crystal	space group	system	functional	density of states within about 0.2 eV of the Fermi energy [states/eV per atom]	average Fermi velocity [10⁵ m/s]	spin polarisation in the vicinity of the Fermi level [%]	polycrystalline shear modulus in the Voigt-Reuss-Hill approximation [GPa]	Hill Young's modulus E_H [GPa]	maximum spin magnetic moment on a single atom [μ_B]
MoFeIr₂	Pmmm, No. 47	lattice fixed to that of CrFeIr₂	r2SCAN	0.613	4.812	-31.52	172.9	445.5	2.966